DFT results

In4Au2Y3 (C2/m)
functional: r2SCAN meta-GGA
interband ε_2 averaged over 800–2500 nm: 31

NbTiSi2As2 (P4mm)
functional: r2SCAN meta-GGA
interband ε_2 averaged over 800–2500 nm: 16

Ga6Ir5 (Immm)
functional: r2SCAN meta-GGA
interband ε_2 averaged over 800–2500 nm: 25

SnAuMgSc (Pmmm)
functional: r2SCAN meta-GGA
interband ε_2 averaged over 800–2500 nm: 23

IrRhNiV (Pmmm)
functional: r2SCAN meta-GGA
interband ε_2 averaged over 800–2500 nm: 63

SrIrSn (C2/m)
functional: r2SCAN meta-GGA
interband ε_2 averaged over 800–2500 nm: 22

BiAl3Pd12 (P4/mmm)
functional: r2SCAN meta-GGA
interband ε_2 averaged over 800–2500 nm: 38

La2Li2Ge3 (Cmcm)
functional: r2SCAN meta-GGA
interband ε_2 averaged over 800–2500 nm: 17

Pt5Y2B (Cm)
functional: r2SCAN meta-GGA
interband ε_2 averaged over 800–2500 nm: 41

SrScAs (P4/nmm)
functional: r2SCAN+rVV10
interband ε_2 averaged over 800–2500 nm: 12

MnMoB2 (Amm2)
functional: r2SCAN meta-GGA
interband ε_2 averaged over 800–2500 nm: 45

W3YB4 (Pmm2)
functional: r2SCAN meta-GGA
interband ε_2 averaged over 800–2500 nm: 33